crystal, symmetry, system, method, remark, Seebeck coefficient α for a doping density of 1e+18/cm³ at 600 K [uV/K], Seebeck coefficient α for a doping density of 1e+19/cm³ at 600 K [uV/K], Seebeck coefficient α for a doping density of 1e+20/cm³ at 600 K [uV/K], Seebeck coefficient α for a doping density of 1e+21/cm³ at 600 K [uV/K]
Ag₃O, P3̄1m, conduction-band electrons, r2SCAN + spin-orbit coupling, "The undoped crystal's own electrons and holes change the coefficient by 10 μV/K or more up to 10²⁰ per cm³ at 300 K, up to 10²¹ at 600 K and up to 10²¹ at 900 K, and the second set's often at heavier doping and lower temperature too. Those values hang on the overlap, and on giving electrons and holes the same relaxation time. r2SCAN can close a real gap. HSE06 gives these bands no gap", -13, -13, -15, -28